Calculated properties

compound; system; functional; remark; initial-state In 1s binding-energy shift (relative to its element's mean in the defect-free film) [eV]; initial-state In 1s binding-energy shift (relative to the same atom without the defect) [eV]
amorphous InGaZnO4 (cooled at 270 K/ps); "In atom (neighbours O at 2.01, 2.13, 2.15 and 2.20 Å; H at 1.88 Å; nearest metal Ga at 3.07 Å; 1.88 Å from the defect) at an O vacancy holding one H (charge -1; as H on metal; the missing O was bonded to 2 In and 1 Zn; nearest metals In at 1.9 Å, In at 2.0 Å, In at 2.6 Å, Ga at 3.2 Å and Ga at 3.3 Å)"; r²SCAN; "not checked against measurements; a learned potential made the glass; metals trap two of the electrons, and in HSE06 such forms are almost never as stable as charge +1; includes a lasting rearrangement of the glass; without the cell's charged background, about 0.2 eV higher per unit of positive charge; with the core hole its sign may differ"; 0.17; 0.63